Simulation summary

| compound | space group | case | theory | remark | E$_{form}$ [eV] |
|---|---|---|---|---|---|
| Ba3HfPb2O9 | P4/mmm | neutral Hf-on-Ba antisite (site 2 of 2), 30-atom cell, from the pure elements | DFT-r2SCAN | - | 4.88 |
| rhombohedral Al2GaInP4 | R3m | neutral P on the Ga site, 32-atom cell, from the pure elements | revPBE+D3(BJ) | doubtful: it includes the strain energy of another functional's geometry | 2.46 |
| InGa$_{3}$Se$_{2}$S$_{2}$ | P3m1 | neutral sulfur-site vacancy (next to 3 Ga), 32-atom cell, from the pure elements | SevenNet-0+D3(BJ) (machine-learned potential) | - | 2.50 |
| YScInN$_{3}$ | P3m1 | neutral yttrium-site vacancy, 24-atom cell, from the pure elements | DFT (LDA) | - | 8.92 |